{"compound": "substitutional S at the Mo site in a freestanding 2H-MoS2 monolayer under a compressive biaxial strain of 2%", "method": "r²SCAN+rVV10", "q at EF = E_VBM + Eg/2 [e]": 0.00}
{"compound": "substitutional defect (O2)_N in an unsupported h-BN monolayer", "method": "HSE06", "q at EF = E_VBM + Eg/2 [e]": -1, "upper end of the range of stable charges [e]": 1, "stable charge state, min. [e]": -1}
{"compound": "Nb_W in freestanding 1L WSe2 (2H phase, biaxial strain ε = +2%)", "method": "dielectric-dependent range-separated hybrid r²SCAN", "remark": "a charge is only barely stable", "q at EF = E_VBM + Eg/2 [e]": -1, "upper end of the range of stable charges [e]": 1, "stable charge state, min. [e]": -1}
{"compound": "interstitial Se inside the layer in free-standing monolayer 2H-MoSe2", "method": "r²SCAN+rVV10", "q at EF = E_VBM + Eg/2 [e]": 0.00}